A (01-18)-oriented surface of In2N3Ti5 (R-3m, rhombohedral) was studied in r2SCAN, where its surface energy equals 1.67 J/m2. Within r2SCAN, Ni6SbY12 (Im-3, cubic) (remark: the magnetic order is undecided) is found to have a net moment of 0.06 μB/atom.